Computed values

## HoCuSnCl6 (space group R3)
r2SCAN results
remark: without LO-TO splitting
highest zone-center phonon frequency: 289 cm-1

## vanadyl phosphate (VO(PO4)) (space group Pnma)
r2SCAN results
remark: without LO-TO splitting
highest zone-center phonon frequency: 1185 cm-1